DFT results

4H-carborundum, interstitial Au by r2SCAN (remark: the guest may have taken a host atom's site) => nearest-neighbour Au–C distance, charge state +2 2.06 Å